DFT results

SnGeTe2 (Cm, monoclinic), -1.5% biaxial strain in the (100) plane
functional: GW (G0W0 from PBE)
calculated E_g (direct): 0.287 eV

tetragonal perovskite PTO, -3.6% biaxial strain in the (110) plane, other dimensions held
functional: vdW-DF-cx
remark: doubtful
effective mass of electrons: 0.82 m_0

HfTiS2Se2, freestanding sheet, +6% biaxial strain in its plane
functional: DFT (PBEsol)
calculated E_g (direct): 0.508 eV

Pb2GeSe3 (P-3m1, trigonal)
functional: MACE-MPA-0 (machine-learned potential)
remark: without LO-TO splitting
maximum zone-center phonon frequency (no LO-TO splitting): 177 cm-1

InGaTe2 (P63mc)
functional: PBE+D3(BJ)
elastic stiffness coefficient c44: 9.75 GPa

Au2Cu2In3Sn (Pmm2), -2% biaxial strain in the (010) plane
functional: DFT (PBE)
calculated E_gap: 0.00 eV

In2GaAlO6 (R3), +2.4% biaxial strain in the (0001) plane
functional: HSE06@PBE
calculated E_gap: 3.32 eV

WMoO6 (Fm-3m, cubic), +3% biaxial strain in the (001) plane
functional: DFT (PBEsol)
volumetric mass density: 5.409 g cm⁻³
average nearest-neighbor distance: 1.893 Å
smallest first-neighbour distance of oxygen: 1.839 Å
maximum distance from O to its first-shell neighbors: 1.981 Å
ε_⊥ (normal to the (001) plane): -0.359 %

ZrTi2Zn2Sn2 (Fmmm, orthorhombic)
functional: DFT (PBE)
volumetric mass density: 7.029 g cm⁻³
average nearest-neighbor distance: 2.756 Å
lattice constant a: 5.597 Å
length of lattice vector b: 9.584 Å
cell length c: 9.779 Å
mean Zn-site bond distance (CN = 9): 2.794 Å

MgSnO2 (Imma, orthorhombic)
functional: DFT-LDA
harmonic average of the effective mass of holes over crystal directions: 0.498 m_0

HgZnS2 (P3m1, trigonal), +1.6% uniaxial strain along [0001]
functional: rSCAN
calculated E_g (direct): 0.724 eV

BiTaS2Se2 (P3m1, trigonal)
functional: r2SCAN meta-GGA
density of electronic states g(E) within roughly 0.2 eV on either side of the Fermi level: 0.680 states/eV per atom

Sc3GaN4 (R-3m, rhombohedral)
functional: SevenNet-0 (machine-learned potential)
incompressibility: 212 GPa

CaSrTi2O6 (P4/mmm, tetragonal)
functional: PET-OMAD-S (machine-learned potential)
min. optical phonon freq. at Γ (imag. as negative): -127.4 cm-1

TiTa2NbO8 (Cmmm), at 4 GPa
functional: DFT (PBE)
density of electronic states g(E) within roughly 0.4 eV on either side of the Fermi level: 0.538 states/eV per atom

NaBaZrBiO6 (P4/nmm, tetragonal)
functional: r2SCAN meta-GGA
volume: 14.5 Å^3/atom

Tl2ClI, sheet
functional: HSE06@PBE
remark: doubtful
ionization potential: 5.48 eV

titanium dioxide-B, +1.6% biaxial strain in the (001) plane
functional: AM05
remark: doubtful
harmonic average of the effective mass of holes over crystal directions: 3.972 m_0
measured: unstrained TiO2 (anatase, I41/amd): hole mass = 0.8 m_e

CdCoO3 (P4/mmm, tetragonal), at 2 GPa
functional: DFT (PBE)
magnetic moment per atom: 0.46 μB per atom

BaIn2 (P4/nmm, tetragonal)
functional: RPBE
ΔE_f: -0.50 eV per atom

Ag2CoAl (P3m1, trigonal), at 2.5 GPa
functional: r2SCAN meta-GGA
density of electronic states g(E) within roughly 0.2 eV on either side of the Fermi level: 0.362 states/eV per atom
average v_F: 6.281 10⁵ m/s
spin polarization P close to the Fermi level: -8.00 %
largest single-site spin moment (m_max): 1.551 Bohr magnetons

Tl2Te5 (I4/m)
functional: PET-MAD-S 1.6 (machine-learned potential)
remark: without LO-TO splitting
maximum zone-center phonon frequency (no LO-TO splitting): 157 cm-1

TiPtS4 (P2/m, monoclinic)
functional: PBE+D3(BJ)
min. optical phonon freq. at Γ (imag. as negative): -204.7 cm-1

PbGa (R-3m)
functional: DFT (PBE)
volumetric mass density: 8.679 g cm⁻³
average nearest-neighbor distance: 3.246 Å
lattice constant a: 3.457 Å
cell length c: 15.36 Å
shortest Pb–X distance (X any atom): 3.246 Å